DFT results

gadolinium-doped Hf0.5Zr0.5O2 in the polar Pca2_1 phase, Gd on 6.25% of cation sites with compensating V_O on 1.56% of O sites, film orientation (111), +3% biaxial strain, Hf15Zr15Gd2O63 simulation cell, one quasi-random structure
functional: r2SCAN+rVV10
effective coordination number (ECN) of Gd: 6.5
average bond distance of Gd to its bonded neighbors: 2.320 Å
effective coordination number (ECN) of Hf: 6.5
average bond distance of Hf to its bonded neighbors: 2.141 Å
effective coordination number (ECN) of Zr: 6.3
average bond distance of Zr to its bonded neighbors: 2.146 Å

P21/c Hf0.5Zr0.5O2 co-doped with 6.25% Gd and 6.25% Ga on the cation sublattice, charge-compensated by vacancies on 3.12% of O sites, zero stress, one Hf14Zr14Gd2Ga2O62 special quasirandom structure (SQS)
functional: r2SCAN+rVV10
effective coordination number (ECN) of Gd: 6.7
average bond distance of Gd to its bonded neighbors: 2.308 Å
effective coordination number (ECN) of Hf: 6.5
average bond distance of Hf to its bonded neighbors: 2.115 Å
effective coordination number (ECN) of Zr: 6.6
average bond distance of Zr to its bonded neighbors: 2.139 Å

P21/c ZrO2 co-doped with 6.25% Gd and 6.25% Sc on the cation sublattice, charge-compensated by vacancies on 3.12% of O sites, zero stress, one Zr28Gd2Sc2O62 special quasirandom structure (SQS)
functional: r2SCAN+rVV10
effective coordination number (ECN) of Gd: 6.7
average bond distance of Gd to its bonded neighbors: 2.307 Å
effective coordination number (ECN) of Zr: 6.6
average bond distance of Zr to its bonded neighbors: 2.137 Å
effective coordination number (ECN) of Sc: 5.8
average bond distance of Sc to its bonded neighbors: 2.110 Å

Gd/Ti co-doped ZrO2 (6.25/3.12 cat.%, antipolar o-phase, Pbca) with 1.56% of its O sites vacant for charge balance, zero stress, one Zr29Gd2TiO63 special quasirandom structure (SQS)
functional: r2SCAN+rVV10
effective coordination number (ECN) of Gd: 6.8
average bond distance of Gd to its bonded neighbors: 2.302 Å
effective coordination number (ECN) of Zr: 6.7
average bond distance of Zr to its bonded neighbors: 2.144 Å
effective coordination number (ECN) of Ti: 5.5
average bond distance of Ti to its bonded neighbors: 1.965 Å

Gd,Sc-codoped polar orthorhombic (Pca2_1) HfO2 with Gd on 3.12% and Sc on 3.12% of the cation sites and compensating vacancies on 1.56% of the O sites, zero stress, one Hf30GdScO63 special quasirandom structure (SQS)
functional: r2SCAN+rVV10
effective coordination number (ECN) of Gd: 6.7
average bond distance of Gd to its bonded neighbors: 2.287 Å
effective coordination number (ECN) of Hf: 6.7
average bond distance of Hf to its bonded neighbors: 2.129 Å
effective coordination number (ECN) of Sc: 5.8
average bond distance of Sc to its bonded neighbors: 2.116 Å

gadolinium-doped Hf0.25Zr0.75O2 in the polar Pca2_1 phase, Gd on 12.5% of cation sites with compensating V_O on 3.12% of O sites, zero stress, one Zr21Hf7Gd4O62 special quasirandom structure (SQS)
functional: r2SCAN+rVV10
remark: the polar phase is strongly distorted; a more distorted form of the stress-free polar phase is lower
effective coordination number (ECN) of Gd: 7.1
average bond distance of Gd to its bonded neighbors: 2.328 Å
effective coordination number (ECN) of Zr: 6.4
average bond distance of Zr to its bonded neighbors: 2.139 Å
effective coordination number (ECN) of Hf: 6.6
average bond distance of Hf to its bonded neighbors: 2.131 Å

rutile TiO2 with 1 Gd for Ti and 1 interstitial H in 8 formula units, lowest arrangement found, stress-free, space group P1
functional: r2SCAN+rVV10
remark: not checked against measurements
ECN of Gd: 5.9
largest Gd displacement magnitude u_max from ideal positions: 0.22 Å
largest O displacement magnitude u_max from ideal positions: 0.40 Å
average length of the bonds to hydrogen: 0.978 Å
minimum H bond distance d_min: 0.978 Å
ECN of H: 1

gadolinium-doped HfO2 in the polar Pca2_1 phase, Gd on 12.5% of cation sites with compensating V_O on 3.12% of O sites, film orientation (111), -2% biaxial strain, Hf28Gd4O62 simulation cell, one quasi-random structure
functional: r2SCAN+rVV10
effective coordination number (ECN) of Gd: 6.9
average bond distance of Gd to its bonded neighbors: 2.309 Å
effective coordination number (ECN) of Hf: 6.6
average bond distance of Hf to its bonded neighbors: 2.116 Å
effective coordination number (ECN) of O: 3.4
average bond distance of O to its bonded neighbors: 2.130 Å